First-principles data

1. Ca3In2Zn4 [C2/m, #12]: r2SCAN meta-GGA Re ε_r at 633 nm wavelength -13, imaginary permittivity ε″ at 633 nm 15
2. HI6Pa [C2/m, #12]: r2SCAN+rVV10 energy separation ΔE to the next valence band 0.35 eV
3. CdGeTe4Tl2 [I-42m, #121]: r2SCAN+rVV10 shifted to the HSE06 gap calculated onset–gap separation (E_onset − E_gap) 0.56 eV, direct optical absorption onset E_onset at 10 μm⁻¹ 1.81 eV, 589 nm absorption coefficient due to k-conserving transitions 20 per μm, ideal solar conversion efficiency of a 0.5 micron thick PV cell without phonon-assisted absorption 14.6 %
4. Ti2Co3Si2 [R3m]: r2SCAN meta-GGA fractional change in magnetic moment per fractional change in volume 2.18, B 199 GPa
5. B4Ru4U [I41/acd, #142]: r2SCAN meta-GGA R(450 nm) 56 %, R(550 nm) 56 %, R(633 nm) 58 %, R(650 nm) 58 %
6. CuGaHf2 [Amm2, #38]: r2SCAN meta-GGA Cu-site V_zz 4.83 ×10²¹ V/m², copper electric field gradient (EFG) asymmetry parameter 0.25, size of the Cu NMR quadrupolar coupling C_Q 25.7 MHz, highest nuclear quadrupole resonance frequency of copper 13.0 MHz, Ga-site V_zz 7.68 ×10²¹ V/m², gallium electric field gradient (EFG) asymmetry parameter 0.05
7. Mo6S8Sb [R-3, #148]: r2SCAN meta-GGA density of states at the Fermi level 0.46 per eV per atom
8. Mg4RhCu [I422]: r2SCAN meta-GGA volume-normalized absorption cross section of a small nanosphere in water (400–700 nm) 18 μm²/μm³, volume-normalized absorption cross section of a small nanosphere in water (700–1350 nm) 3.9 μm²/μm³
9. C4H8N4 [P21/c, #14]: r2SCAN+rVV10 electron DOS effective mass 2.3 m0, effective density of states at the conduction band edge at 300 K 8.5e+19 cm^-3, energy of the next conduction band above the lowest one 0.04 eV, hole mass 6.0 m0, m_dh* 7.5 m0, N_v at 300 K 5.2e+20 cm^-3
10. In2S4Sr [Fddd, #70]: r2SCAN+rVV10 elastic shear modulus 21.0 GPa, Young's modulus 53.9 GPa, Poisson ratio (ν) 0.28, crystal density 4.11 g/cc, B 40.1 GPa, universal elastic anisotropy (A_U) 0.38
11. LiBaClF2 [Cmcm]: r2SCAN meta-GGA avg. Bader vol. (Li) 3.6 Å³, avg. Bader vol. (Ba) 23.3 Å³, avg. Bader vol. (Cl) 32.4 Å³, avg. Bader vol. (F) 15.3 Å³
12. Ga2Gd [P6/mmm, #191]: r2SCAN meta-GGA Gd 5d electron count per atom (filled states) 2.0, E_F-referenced center of mass of the occupied Gd 5d partial DOS -2.01 eV, Gd 4f electron count per atom (filled states) 7.0, E_F-referenced center of mass of the occupied Gd 4f partial DOS -5.45 eV, Ga 4s electron count per atom (filled states) 0.9, E_F-referenced center of mass of the occupied Ga 4s partial DOS -7.12 eV
13. Sc5CoIn4 [P4/mmm]: r2SCAN meta-GGA C11 113 GPa, C12 51.0 GPa, C13 64.9 GPa, C33 98.0 GPa, C44 64.1 GPa, C66 55.4 GPa
14. LiB [P63/mmc]: r2SCAN meta-GGA elastic shear modulus 34.9 GPa, Young's modulus 90.1 GPa, Poisson ratio (ν) 0.29, crystal density 1.36 g/cc, B 58.7 GPa, universal elastic anisotropy (A_U) 36; vs lab value: bulk modulus = 48 GPa
15. Ca5S6Y [C2/m, #12]: r2SCAN meta-GGA lightness (L*) 36, a* -2, CIELAB b* -10, CIELAB chroma C* 11
16. O2Pd [Pnnm, #58]: r2SCAN meta-GGA hole mass along the b-axis 0.79 m0, hole effective mass along the c axis 2.6 m0, effective mass of holes in the a direction 2.6 m0
17. RhSr2Zn3 [Pmm2, #25]: r2SCAN meta-GGA density of states at the Fermi level 0.44 per eV per atom
18. Au4InAl [P21/m]: HSE06 hybrid DFT calculated band-gap energy 0.00 eV
19. C17H16OS [P-1, #2]: r2SCAN+rVV10 mean net atomic charge of C from Bader analysis 0.02 e, mean net atomic charge of H from Bader analysis 0.06 e, mean net atomic charge of O from Bader analysis -1.21 e, mean net atomic charge of S from Bader analysis -0.04 e
20. Ni8GaAs2 [Immm]: r2SCAN meta-GGA volume-normalized absorption cross section of a small nanosphere in water (400–700 nm) 21 μm²/μm³, volume-normalized absorption cross section of a small nanosphere in water (700–1350 nm) 4.4 μm²/μm³
21. Mo2Rh5Pt [Amm2]: r2SCAN meta-GGA heat of formation -0.27 eV/atom
22. Zr3NiPt2ZnGa2 [Amm2]: r2SCAN meta-GGA calculated E_g (with SOC) 0.00 eV
23. Sr2Rh2Ga3 [C2/m]: r2SCAN meta-GGA Rh 4d electron count per atom (filled states) 8.6, E_F-referenced center of mass of the occupied Rh 4d partial DOS -2.32 eV, Ga 4s electron count per atom (filled states) 1.3, E_F-referenced center of mass of the occupied Ga 4s partial DOS -6.48 eV, Ga 4p electron count per atom (filled states) 2.3, E_F-referenced center of mass of the occupied Ga 4p partial DOS -2.74 eV
24. Ca5Mg [C2/m, #12]: r2SCAN meta-GGA minimum calcium–magnesium bond distance d_min 3.40 angstrom, closest Ca–Ca contact distance 3.74 angstrom